Computed values

crystal, symmetry, case, functional, remark, result
the reaction NiCp(NO)* → Ni(Cp)* + NO* on Ni/Si-terminated NiSi(111) precovered with 5.2 Cl per nm², -, 1.16 nm² cell, rev-vdW-DF2, "this method missed its lab check on clean surfaces' barriers; the layer rearranges into a higher form than its reference, and a lower one may exist; the search may have missed a lower arrangement of the layer", "activation barrier from the adsorbed reactant 0.62 eV; energy of the transition state relative to the gas-phase reactant -1.17 eV; energy of the transition state less that on the clean surface, both relative to the gas 1.32 eV"
amorphous indium gallium oxide with an atomic In:Ga ratio of 1:1, -, "O atom (bonded to 4 In at 2.12 to 2.26 Å), defect-free, quenched sample 5", HSE06 on r2SCAN geometries, "such values missed their lab check; a learned potential made the glass; the sign means little, as η is near 1", quadrupole coupling C_Q of ¹⁷O 2.79 MHz
BHCl2 adsorbed on Rh(100), -, -, optB88-vdW//rev-vdW-DF2, the same calculation in rev-vdW-DF2 missed its lab check, "adsorption energy (negative if bound) -1.86 eV; formation energy (against HCl(g), BH3(g) and H2(g)) -3.65 eV"
reaction Ru(PhEt)(chd)* → Ru(chd)* + PhEt* on Ru(10-15) precovered with 11.8 H per nm², -, "1.69 nm² cell, PhEt: ethylbenzene, chd: 1,3-cyclohexadiene", optB88-vdW//rev-vdW-DF2, "the same calculation in rev-vdW-DF2 missed its lab check on clean surfaces' barriers; the barrier may be too high, as the path starts above the reactants' lowest state; the clean surface's value is doubtful", "energy of the transition state less that on the clean surface, both relative to the gas 2.18 eV"
amine-functionalized monoclinic HfO2(001) bearing 3.8 bridging NH2 and 3.8 bridging OH groups per square nanometer, -, "O atom (bonded to N and Hf of the surface) of adsorbed atomic O, coverage 0.95 per nm²", r2SCAN+rVV10, "the surface is metastable, as it has a lower form; at best metastable, as a reacted form is lower; a bond of the surface opens", bond length O-N (to the surface) 1.43 Å; bond length O-Hf (to the surface) 2.07 Å; height above the adsorbate-free surface's top heavy atom 0.8 Å
Al4Sb3As, P-43m, "Cu replacing Al, an ordered alloy, with the pure elements as reservoirs", HSE06 hybrid DFT, not checked against measurements, formation energy with Fermi level in mid gap 1.65 eV; most stable charge with Fermi level in mid gap -1 e; formation energy with Fermi level at valence band top (charge 0) 2.04 eV; formation energy with Fermi level at valence band top (charge -1) 2.36 eV; formation energy with Fermi level at valence band top (charge -2) 3.20 eV
a-Al2O3 with F coverage of 7.2 nm⁻², -, "reacted F2 (split into 2 × F (on Al)), coverage 0.90 per nm²", r2SCAN on r2SCAN+rVV10 geometries, "one small patch, and a learned potential made the glass; the surface is metastable, as it has a lower form; other products may be lower", shift of the vacuum level by the adsorbate (relative to the adsorbate-free surface) 0.08 eV
wurtzite AlN, P63mc, "Ti on Al's site next to interstitial H, net spin 1 μB at charge +1 and 0 μB at charge 0, in a metastable form at charge +1", HSE06 hybrid DFT, one charge is never the lowest (negative U), mass-weighted displacement ΔQ between the charge states (+1/0) 1.28 amu^½ Å; largest displacement of an atom between the charge states (+1/0) 0.25 Å